Calculated properties

V3Al (space group P4/mmm), -2.4% biaxial strain in the (100) plane
functional: DFT (r2SCAN)
lattice constant c: 5.708 Å
density: 5.567 g/cm³
mean distance to the nearest neighbour: 2.565 Å
shortest distance from Al to its first shell of neighbours: 2.663 Å
longest distance from Al to its first shell of neighbours: 3.139 Å
strain normal to the (100) plane: 2.355 %

hexagonal CaS (space group P6₃/mmc, No. 194), +0.5% uniaxial strain along [11-20]
functional: PBEsol on HSE06 bands + spin-orbit coupling
electron mobility at 300 K (mean over directions): 51.64 cm²/(V s)
electron mobility at 300 K (along the stress): 61.53 cm²/(V s)
electron mobility at 300 K (across the stress, on average): 46.69 cm²/(V s)

trigonal Au₂NaKTe₂ (space group P3̄m1, No. 164), on the lattice of KNaAg2Te2
functional: DFT (r2SCAN)
mean distance to the nearest neighbour: 3.000 Å
mean distance from the Au site to its 3 nearest neighbours: 2.761 Å

MgMnPt2 (space group Pmmm), at 3 GPa
functional: hybrid DFT (HSE06)
density of states within about 0.4 eV of the Fermi level: 0.210 states/eV per atom
largest spin moment on one atom: 4.406 μB